DFT results

ωB97M-V/SMD//B3LYP-D4 with no outer waters gives the aqueous conversion of [Sn(C2H4O7P2)(H2O)2]²⁻ (distorted seesaw, singlet, ligand bound by 2 phosphoryl O, protonated at alcohol O) to [Sn(C2H4O7P2)]²⁻ (trigonal pyramidal, singlet, ligand bound by 1 alcohol O and 2 phosphoryl O, protonated at phosphoryl O) (balanced by liquid water; ligand, in any protonation state: 1-hydroxyethane-1,1-diphosphonate) (remark: not checked against measurements) a standard Gibbs energy change at 25 °C of -15.9 kJ/mol.

ωB97M-V/SMD//B3LYP-D4 with no outer waters gives the aqueous conversion of [Zn(HO2)2(H2O)3] (trigonal bipyramidal, singlet, ligand bound by 2 O, protonated at O ×2) to [Zn(HO2)2(H2O)2] (tetrahedral, singlet, ligand bound by 2 O, protonated at O ×2) (balanced by liquid water; ligand, in any protonation state: peroxide) (remark: not checked against measurements) a standard Gibbs energy change at 25 °C of 1.4 kJ/mol.

ωB97M-V/SMD//B3LYP-D4 with no outer waters predicts that the aqueous conversion of [YCl2(OH)(H2O)4] (pentagonal bipyramidal, singlet) to [YCl2(OH)(H2O)3] (octahedral, singlet) (liquid water as the balancing species) (remark: not checked against measurements) has a standard Gibbs energy change at 25 °C of -1.3 kJ/mol.

ωB97M-V/SMD//B3LYP-D4 with no outer waters predicts that the aqueous conversion of [La(HO2)2(H2O)5]⁺ (distorted tricapped trigonal prismatic, singlet, ligand bound by 2 O and 2 OH, protonated at coordinated O ×2) to [La(HO2)2(H2O)6]⁺ (capped square antiprismatic, singlet, ligand bound by 2 O and 1 OH, protonated at O and coordinated O) (balanced by liquid water; ligand, in any protonation state: peroxide) (remark: not checked against measurements) has a standard Gibbs energy change at 25 °C of 18.3 kJ/mol.

ωB97M-V/SMD//B3LYP-D4 with no outer waters predicts that the aqueous conversion of [Hf(C2O4)(H2O)6]²⁺ (square antiprismatic, singlet, ligand bound by 2 carboxyl O) to [Hf(C2O4)(H2O)5]²⁺ (capped trigonal prismatic, singlet, ligand bound by 2 carboxyl O) (balanced by liquid water; ligand, in any protonation state: oxalate) (remark: not checked against measurements) has a standard Gibbs energy change at 25 °C of 11.9 kJ/mol.

LC-ωPBE-D3(BJ)/SMD//B3LYP-D4 with no outer waters predicts that the aqueous conversion of [Ce(HO2)2(OH)(H2O)4] (roughly square antiprismatic, doublet, ligand bound by 2 O and 1 OH, protonated at O and coordinated O) to [Ce(HO2)2(OH)(H2O)] (trigonal prismatic, doublet, ligand bound by 2 O and 2 OH, protonated at coordinated O ×2) (balanced by liquid water; ligand, in any protonation state: peroxide) (remark: not checked against measurements) has a standard Gibbs energy change at 25 °C of -27.1 kJ/mol.

PBE0-D3(BJ)/SMD//B3LYP-D4 with no outer waters predicts that the aqueous conversion of [Ni(OH)(H2O)5]²⁺ (octahedral, quartet) to [Ni(OH)(H2O)5]²⁺ (octahedral, doublet) (remark: not checked against measurements; a ligand is largely a radical, so the oxidation state is only formal) has a standard Gibbs energy change at 25 °C of 18.1 kJ/mol.

ωB97M-V/SMD//B3LYP-D4 with no outer waters gives the aqueous conversion of [Ce(C2O4)(OH)(H2O)4] (distorted capped trigonal prismatic, doublet, ligand bound by 2 carboxyl O) to [Ce(C2O4)(OH)(H2O)3] (octahedral, doublet, ligand bound by 2 carboxyl O) (balanced by liquid water; ligand, in any protonation state: oxalate) (remark: not checked against measurements; a structure keeps a stray imaginary mode) a standard Gibbs energy change at 25 °C of 11.1 kJ/mol.

LC-ωPBE-D3(BJ)/SMD//B3LYP-D4 with no outer waters gives the aqueous conversion of [WO2(H2PO4)(OH)(H2O)2] (distorted octahedral, singlet, ligand bound by 1 phosphoryl O, protonated at phosphoryl O ×2) to [WO(H2PO4)(OH)3(H2O)] (octahedral, singlet, ligand bound by 1 phosphoryl O, protonated at phosphoryl O ×2) (balanced by liquid water; ligand, in any protonation state: phosphate) (remark: not checked against measurements) a standard Gibbs energy change at 25 °C of 6.5 kJ/mol.

ωB97M-V/SMD//B3LYP-D4 with 12 explicit outer waters and a learned potential's vibrations predicts that the aqueous conversion of [NbF5(H2O)2] (capped trigonal prismatic, singlet) to [NbF5(H2O)] (octahedral, singlet) (liquid water as the balancing species) (remark: not checked against measurements; unsure by about 10 kJ/mol) has a standard Gibbs energy change at 25 °C of 5.0 kJ/mol.

r2SCAN-D4/SMD//B3LYP-D4 with no outer waters gives the aqueous conversion of [Ge(OH)2(H2O)] (trigonal pyramidal, singlet) to [Ge(OH)2(H2O)2] (seesaw, singlet) (liquid water as the balancing species) (remark: not checked against measurements) a standard Gibbs energy change at 25 °C of 15.8 kJ/mol.

r2SCAN-D4/SMD//B3LYP-D4 with no outer waters predicts that the aqueous conversion of [Zn(C4H4O6)(OH)(H2O)3]⁻ (distorted trigonal bipyramidal, singlet, ligand bound by 1 carboxyl O, protonated at alcohol O ×2) to [Zn(C4H4O6)(OH)(H2O)2]⁻ (trigonal bipyramidal, singlet, ligand bound by 1 alcohol OH and 1 carboxyl O, protonated at alcohol O and coordinated alcohol O) (balanced by liquid water; ligand, in any protonation state: L-tartrate) (remark: not checked against measurements) has a standard Gibbs energy change at 25 °C of -5.7 kJ/mol.

ωB97M-V/SMD//B3LYP-D4 with no outer waters gives the aqueous conversion of [Ag(C2H7NO)(H2O)]⁺ (distorted T-shaped, singlet, ligand bound by 1 alcohol OH and 1 amine N, protonated at coordinated alcohol O) to [Ag(C2H7NO)(H2O)2]⁺ (T-shaped, singlet, ligand bound by 1 amine N, protonated at alcohol O) (balanced by liquid water; ligand, in any protonation state: ethanolamine) (remark: not checked against measurements) a standard Gibbs energy change at 25 °C of 9.5 kJ/mol.

ωB97M-V/SMD//B3LYP-D4 with no outer waters gives the aqueous conversion of [Cu(C6H15NO3)(H2O)]⁺ (roughly tetrahedral, singlet, ligand bound by 2 alcohol OH and 1 amine N, protonated at alcohol O and coordinated alcohol O ×2) to [Cu(C6H15NO3)(H2O)2]⁺ (tetrahedral, singlet, ligand bound by 1 alcohol OH and 1 amine N, protonated at alcohol O ×2 and coordinated alcohol O) (balanced by liquid water; ligand, in any protonation state: triethanolamine) (remark: not checked against measurements) a standard Gibbs energy change at 25 °C of 23.4 kJ/mol.

ωB97M-V/SMD//B3LYP-D4 with no outer waters gives the aqueous conversion of [Sr(NO3)(H2O)8]⁺ (capped square antiprismatic, singlet, ligand bound by 1 O) to [Sr(NO3)(H2O)6]⁺ (dodecahedral, singlet, ligand bound by 2 O) (balanced by liquid water; ligand, in any protonation state: nitrate) (remark: not checked against measurements) a standard Gibbs energy change at 25 °C of -13.2 kJ/mol.

PBE0-D3(BJ)/SMD//B3LYP-D4 with no outer waters gives the aqueous conversion of [Mn(C2H3N3)(H2O)5]²⁺ (octahedral, sextet, ligand bound by 1 ring N, protonated at ring N) to [Mn(C2H3N3)(H2O)4]²⁺ (trigonal bipyramidal, sextet, ligand bound by 1 ring N, protonated at ring N) (balanced by liquid water; ligand, in any protonation state: 1,2,4-triazole) (remark: not checked against measurements) a standard Gibbs energy change at 25 °C of 13.4 kJ/mol.